Calculated properties

## Pca2_1 ZrO2 (110) slab in vacuum (8 cation layers), polar axis ∥ c, 1 O removed and 1 NH put in instead at each surface of a 37 Å² cell
LDA on r²SCAN+rVV10 geometries results
remark: not checked against measurements
γ_surf (mean of both faces, relative to the crystal and free NH3 and H2O at 0 K): 2.18 J m⁻²
relative energy (references: monoclinic P21/c bulk, free NH3 and free H2O, 0 K): 673.0 meV per cation
parent-crystal ΔE vs. bulk monoclinic (P21/c): 40.1 meV per cation
reaction energy relative to the bare film per O replaced by NH, with NH3 consumed and H2O released (negative if favorable): 1.068 eV